r²SCAN+rVV10 predicts that In2SnSe3 in P2_1/m, no. 11 has a formation energy of -0.50 eV atom⁻¹.
LDA gives PbS in Cmcm, no. 63 a mh* (harmonic average over directions) of 0.159 m_0. When PbS (Fm-3m) is measured, the hole mass is 0.1 m_e (approximate).